HfCp(NMe2)3 adsorbed on bare NiAl(110), coverage 1.08 per nm², intact; r2SCAN+rVV10; min. d(N–Al), adsorbate N to surface Al: 2.08 angstrom; largest Hf-N bond length change upon adsorption: 0.233 angstrom; largest Hf-C bond length change upon adsorption: -0.075 angstrom; largest C-N bond length change upon adsorption: 0.038 angstrom